Computed values

Na3PdAs3 (Pnma) was studied in r2SCAN, where its ρ_calc equals 4.13 g cm⁻³, its decomposition energy ΔEd (compound minus competing phases) equals 119 meV per atom, its cohesive energy of the solid equals 2.71 eV per atom and its N(EF) equals 0.04 per eV per atom. Within a fit to the RPA's screening (on r²SCAN's bands), Ag3BiSe3 (R3c) is found to have a screening parameter μ of 1.25 Å⁻¹. Mg5CdS6 (C2/m) was studied in r²SCAN, without spin-orbit coupling, over all directions, where its me* equals 0.38 m0. MnTi2O4 (Pnnm) was studied in r2SCAN, where its computed minimum direct band gap equals 0.18 eV. A (001)-oriented surface of Co3Sn5Si (C2/m) was studied in r2SCAN (remark: perhaps lowered by a distortion), where its surface energy per unit area equals 0.97 J m-2. Within r²SCAN+rVV10, TiO(SO4) (Pnma) is found to have an E_f of -2.25 eV per atom. Measurements on TiO(SO4) (phase not stated) find a formation enthalpy of -1637 kJ/mol (298 K). Within r2SCAN, Pd5SnSe2 (I4/mmm) is found to have a net magnetic moment μ of 0.00 μ_B/atom. Within RPBE, a (10-10)-oriented surface of Zr5Pb3Sn (P63/mcm) (remark: on (10−10), next to Zr) is found to have a final-state energy EFS for H2 dissociation (adjacent fragments, RPBE) of -1.11 eV. ZnGaAlS4 (I-4) was studied in r2SCAN, where its ρ_calc equals 3.29 g cm⁻³, its decomposition energy ΔEd (compound minus competing phases) equals 3 meV per atom and its cohesive energy of the solid equals 3.86 eV per atom. Within r²SCAN+rVV10, CrGe8As7Te20 (Cm) is found to have an E_f of -0.04 eV per atom. CuHf6N4 (R-3m) was studied in r2SCAN, where its E_f equals -1.44 eV per atom. A (010)-oriented surface of As4Te4 (P21/c) was studied in r²SCAN+rVV10, where its surface energy per unit area equals 0.22 J m-2. La8Hf15FeIr16 (P-4m2) was studied in PBEsol, where its ρ_calc equals 13.30 g cm⁻³, its decomposition energy ΔEd (compound minus competing phases) equals 42 meV per atom and its N(EF) equals 0.80 per eV per atom. Co7Ge (Pmm2) (double counting: fixed, kelvin: 600) was studied in r²SCAN+DMFT at 600 K with a fixed double counting, paramagnetic, where its Eg (DMFT, paramagnetic) equals 0.0 eV. Within r2SCAN, a (010)-oriented surface of TaNi (Cmcm) (spin polarization neglected) is found to have a work function Φ of 3.87 eV. ThAs2 (Pnma) was studied in r2SCAN, where its ρ_calc equals 8.71 g cm⁻³, its decomposition energy ΔEd (compound minus competing phases) equals -14 meV per atom, its cohesive energy of the solid equals 5.10 eV per atom and its N(EF) equals 0.05 per eV per atom.